Crystal	Symmetry	System	Method	Remark	Result
RuAg3	No. 187	-	WC	doubtful	mean Fermi velocity ⟨v_F⟩ 4.471 10⁵ m/s; largest single-site spin moment (m_max) 0.566 Bohr magnetons
Ca2AuB	No. 160	cell parameters taken from Ca2IrB	DFT-PBEsol	doubtful	mean Fermi velocity ⟨v_F⟩ 3.821 10⁵ m/s
Zr2AgCd	No. 123	cell parameters taken from Zr2AgZn	SOGGA	-	mean Fermi velocity ⟨v_F⟩ 3.917 10⁵ m/s
NbVPd2	No. 123	-	AM05	doubtful	mean Fermi velocity ⟨v_F⟩ 4.025 10⁵ m/s
YZrLi2	Fm-3m	on the lattice of YZrZn2	HISS	doubtful	mean Fermi velocity ⟨v_F⟩ 3.080 10⁵ m/s
SnBi3	No. 25	-	HSEsol	doubtful	mean Fermi velocity ⟨v_F⟩ 9.099 10⁵ m/s
SnTe	No. 131	-	DFT-HSE06	doubtful	mean Fermi velocity ⟨v_F⟩ 6.347 10⁵ m/s
Sn2CuIn	No. 123	cell parameters taken from Ag2CuIn	r2SCAN-L	doubtful	mean Fermi velocity ⟨v_F⟩ 11.32 10⁵ m/s
MgScPdSn	No. 216	-	DFT-r2SCAN	doubtful	mean Fermi velocity ⟨v_F⟩ 6.203 10⁵ m/s
AgIn	No. 129	-	LAK	doubtful	mean Fermi velocity ⟨v_F⟩ 10.80 10⁵ m/s
InAgAs2	No. 10	-	DFT-PBEsol	doubtful	mean Fermi velocity ⟨v_F⟩ 7.215 10⁵ m/s
Ba2CoGa	No. 160	under uniaxial strain of +1% in the [11-20] direction	DFT-PBEsol	doubtful	mean Fermi velocity ⟨v_F⟩ 2.077 10⁵ m/s
Ca3Zn	No. 221	cell parameters taken from Ca3Mg	DFT-PBEsol	doubtful	mean Fermi velocity ⟨v_F⟩ 2.912 10⁵ m/s
VCu	No. 123	-	WC	-	mean Fermi velocity ⟨v_F⟩ 4.056 10⁵ m/s
Lu3Zr	Pm-3m	-	rev-vdW-DF2	doubtful	mean Fermi velocity ⟨v_F⟩ 2.667 10⁵ m/s
Ti2S	No. 164	cell parameters taken from Zr2S	r2SCAN-L	doubtful	mean Fermi velocity ⟨v_F⟩ 1.857 10⁵ m/s
RuIrGa2	No. 123	-	LAK	doubtful	mean Fermi velocity ⟨v_F⟩ 7.940 10⁵ m/s
Ba3Ca	No. 123	-	TPSS	doubtful	mean Fermi velocity ⟨v_F⟩ 1.948 10⁵ m/s
YGa	No. 63	-	DFT-r2SCAN	doubtful	mean Fermi velocity ⟨v_F⟩ 2.857 10⁵ m/s
Ca2CuIn	No. 123	-	LAK	doubtful	mean Fermi velocity ⟨v_F⟩ 5.186 10⁵ m/s
Pt3Rh	Pm-3m	at 2 GPa	MS0	doubtful	mean Fermi velocity ⟨v_F⟩ 3.419 10⁵ m/s
CdSbP	P3m1	-	DFT (LDA)	doubtful	mean Fermi velocity ⟨v_F⟩ 7.395 10⁵ m/s
VZn	P21/m	-	DFT-PBEsol	doubtful	mean Fermi velocity ⟨v_F⟩ 2.218 10⁵ m/s
In2SbS	No. 123	-	DFT-PBEsol	doubtful	mean Fermi velocity ⟨v_F⟩ 9.446 10⁵ m/s